DFT results

According to PET-OMat-S (machine-learned potential), a neutral Mo vacancy in MoFeGa (space group P-62m) (27-atom cell, from the pure elements) has a formation energy E_f of 1.4 eV.
At the r²SCAN level, a neutral Cu-on-As antisite in RbNaCuAs (space group P21/m) (32-atom cell, from the pure elements) shows a formation energy E_f of 3.9 eV.
At the TM level, a neutral W monovacancy (V_{W}) in ordered Ta0.5Nb0.5WS4 (space group P-6m2, No. 187) (48-atom supercell, referenced to the pure elements) (remark: doubtful: it includes the strain energy of another functional's geometry) shows a formation energy E_f of 6.3 eV.
According to r²SCAN+SOC, neutral H at an interstitial site (H_{i}) in TaSc8 (space group I4/mmm, No. 139) (27-atom cell, Ta-rich growth conditions) (remark: doubtful: it includes the strain energy of another functional's geometry) has a formation energy E_f of -0.8 eV.
At the LDA level, a neutral Ge monovacancy (V_{Ge}) (site 2 of 3) in Ni3CuY2Ge4 (space group P-4m2, No. 115) (30-atom supercell, referenced to the pure elements) (remark: doubtful: it includes the strain energy of another functional's geometry) shows a formation energy E_f of 2.3 eV.
According to SevenNet-l3i5 (machine-learned potential), a neutral Ca vacancy in Ca2PdNi3As4 (space group P-4m2) (30-atom cell, from the pure elements) has a formation energy E_f of 3.0 eV.
At the GGA-PBEsol level, a neutral Ru monovacancy (V_{Ru}) (next to 6 Sn and 3 U) in SnRuU (space group P31m, No. 157) (27-atom supercell, referenced to the pure elements) shows a formation energy E_f of 1.0 eV.
According to GGA-PBEsol, a neutral Y monovacancy (V_{Y}) (next to 3 Sc and 9 Y) in Sc2Y3 (space group R-3m, No. 166) (35-atom cell, Y-rich growth conditions) has a formation energy E_f of 1.7 eV.
According to r²SCAN, neutral Ni on the Ge site (Ni_{Ge}) in ordered LaNiGe0.5Si0.5 (space group P4mm, No. 99) (24-atom supercell, referenced to the pure elements) has a formation energy E_f of 1.9 eV.
According to LDA, neutral Zn on the Mo site (Zn_{Mo}) in MoZnN2 (space group P63mc, No. 186) (32-atom supercell, referenced to the pure elements) (remark: doubtful: it includes the strain energy of another functional's geometry) has a formation energy E_f of 5.8 eV.
At the r²SCAN+rVV10 level, neutral Mn on the Fe site (Mn_{Fe}) in FeMnB2 (space group Amm2, No. 38) (24-atom supercell, referenced to the pure elements) shows a formation energy E_f of -0.4 eV.
According to SOGGA, neutral Au on the Ag site (Au_{Ag}) (site 6 of 7) in ZnAg14Au (space group Amm2, No. 38) (32-atom supercell, referenced to the pure elements) (remark: doubtful: it includes the strain energy of another functional's geometry) has a formation energy E_f of -0.2 eV.
According to r²SCAN+rVV10, a neutral native Co interstitial (Co_{i}) in CoCaF5 (space group C2/c, No. 15) (28-atom supercell, referenced to the pure elements) (remark: not the ground state) has a formation energy E_f of -1.8 eV.
At the r²SCAN level, a neutral Ga vacancy in BaZnGa (space group P-6m2) (24-atom cell, from the pure elements) shows a formation energy E_f of 1.1 eV.
According to HSE06+D3(BJ), a neutral Sb monovacancy (V_{Sb}) (site 2 of 2) in InBiSb2Te6 (space group P1, No. 1) (30-atom supercell, referenced to the pure elements) (remark: doubtful: it includes the strain energy of another functional's geometry) has a formation energy E_f of 2.8 eV.
At the r²SCAN level, a neutral Ca monovacancy (V_{Ca}) in Cu3Ca2Ge (space group P63/mmc, No. 194) (36-atom supercell, referenced to the pure elements) shows a formation energy E_f of 1.0 eV.
At the GGA-PBEsol level, a neutral native Sb interstitial (Sb_{i}) in ScCaSb (space group P4/nmm, No. 129) (24-atom supercell, referenced to the pure elements) shows a formation energy E_f of 2.0 eV.
According to HSE06, a neutral P monovacancy (V_{P}) in GaZr4PN2 (space group P-6m2, No. 187) (32-atom supercell, referenced to the pure elements) (remark: doubtful: it includes the strain energy of another functional's geometry) has a formation energy E_f of 3.3 eV.
According to LDA, a neutral O interstitial in Ti4CSb2P (space group P-3m1) (32-atom cell, from the pure elements) (remark: doubtful: it includes the strain energy of another functional's geometry) has a formation energy E_f of -2.3 eV.
At the GGA-PBEsol level, neutral Y on the Pt site (Y_{Pt}) (next to 8 Pt and 4 Y) in Pt6CrY (space group P4/mmm, No. 123) (32-atom supercell, referenced to the pure elements) shows a formation energy E_f of 0.8 eV.
According to r²SCAN, neutral O at an interstitial site (O_{i}) in La2Mg3Ba (space group P4/mmm, No. 123) (24-atom supercell, referenced to the pure elements) has a formation energy E_f of -5.3 eV.
At the r²SCAN+D3(BJ) level, a neutral native W interstitial (W_{i}) in W2ZnLa2Ba2O12 (space group R-3, No. 148) (38-atom supercell, referenced to the pure elements) (remark: doubtful: it includes the strain energy of another functional's geometry) shows a formation energy E_f of 5.3 eV.
At the SevenNet-l3i5 (machine-learned potential) level, a neutral Sc monovacancy (V_{Sc}) (11-fold site) in Sc5Ge3 (space group Fmmm, No. 69) (32-atom cell, Ge-rich growth conditions) shows a formation energy E_f of 0.6 eV.
According to LDA, neutral Mg on the Ru site (Mg_{Ru}) in RuMgAs (space group Pnma, No. 62) (24-atom supercell, referenced to the pure elements) (remark: doubtful: it includes the strain energy of another functional's geometry) has a formation energy E_f of 0.6 eV.
According to r²SCAN, a neutral native Tl interstitial (Tl_{i}) in TlGdS2 (space group R-3m, No. 166) (28-atom supercell, referenced to the pure elements) has a formation energy E_f of 2.4 eV.
According to PET-OMat-S (machine-learned potential), a neutral native Se interstitial (Se_{i}) in CuGeAsSe (space group R3m, No. 160) (28-atom supercell, referenced to the pure elements) has a formation energy E_f of 1.6 eV.
At the GGA-PBEsol level, a neutral Si monovacancy (V_{Si}) (site 3 of 4) in Si7C5Ge2 (space group Imm2, No. 44) (28-atom supercell, referenced to the pure elements) shows a formation energy E_f of 1.3 eV.
At the MACE-MPA-0 (machine-learned potential) level, neutral Ti on the Te site (Ti_{Te}) (site 3 of 3) in Pt2TiSe3Te3 (space group P3m1, No. 156) (36-atom supercell, referenced to the pure elements) (remark: doubtful: it includes the strain energy of another functional's geometry) shows a formation energy E_f of -0.3 eV.
According to GGA-PBEsol, a neutral Pb monovacancy (V_{Pb}) (4-fold site) in BiPb3Pt (space group P42/mnm, No. 136) (40-atom supercell, referenced to the pure elements) (remark: doubtful) has a formation energy E_f of 1.3 eV.
At the r²SCAN level, neutral Kr at an interstitial site (Kr_{i}) in zinc molybdenum oxide (ZnMoO4) (space group C2/m, No. 12) (24-atom supercell, referenced to the pure elements) shows a formation energy E_f of 2.6 eV.
At the HSE06 level, a neutral Si vacancy in Ge3Si (space group Pmmn) (32-atom cell, Si-rich) (remark: doubtful: it includes the strain energy of another functional's geometry) shows a formation energy E_f of 3.4 eV.
According to GGA-PBEsol, a neutral O monovacancy (V_{O}) (6-fold site) in WCuBa2O6 (space group I4/mmm, No. 139) (30-atom supercell, referenced to the pure elements) has a formation energy E_f of 2.5 eV.